Simulation summary

* InGaZnO4 in a low-density amorphous state at 5.53 g/cm³, In atom (bonded to 5 O at 2.10 to 2.30 Å), defect-free, melt-quenched sample 7: HSE06 on r2SCAN geometries (remark: such values missed their lab check, which had only other elements; a learned potential made the glass) QCC C_Q for In-115 141 MHz
* amorphous mixed oxide of indium, gallium and zinc in the atomic proportions 4:1:1, In atom (bonded to 7 O at 2.17 to 2.63 Å), defect-free, melt-quenched sample 4: HSE06 on r2SCAN geometries (remark: such values missed their lab check, which had only other elements; a learned potential made the glass; the sign means little, as η is near 1) QCC C_Q for In-115 165 MHz